DFT-PBEsol predicts that the band of the symmetric C-H stretch of CH3 bonded to Si (3 modes per cell) at the reacting site before the step O-SiMe3* + MoO2Cl2 → O-MoO2Cl* + SiMe3Cl (earlier: SiMe3(NMe2) binds at O-H and loses NMe2 as HNMe2) on alpha-cristobalite SiO<sub>2</sub> (101) surface carrying 4.9 × 10¹⁴ single silanols/cm² (1.6 nm² per periodic cell) (remark: not checked against measurements) has an integrated IR absorption intensity per cell, polarised along the surface normal of 1.6 km/mol.